Calculated properties

SiO2(101) (α-cristobalite, single SiOH: 4.9 nm⁻²), O atom (in C6H20HfLaN3O2; bonded to 2 H and La; donating an H bond to O) of the adsorbed product of the step La-O-H* + Hf(NMe2)4 → La-O-Hf(NMe2)3* + HNMe2 (earlier: LaCp3 binds at O-H and loses Cp as CpH, then H2O replaces the grafted group's Cp with OH, releasing CpH (twice)), adsorbed at an areal density of 0.61/nm² by PBEsol ΔSCF on r²SCAN+rVV10 geometries (remark: its lab check passed, but had no case like this; the product may have lower forms; less sure, as electrons probably drifted into a level that the hole pulls down) -> O 1s BE (vs. E_vac of the adsorbate-free surface, one-point calibration to experiment) 539.39 eV, O 1s CLS relative to the substrate component 1.45 eV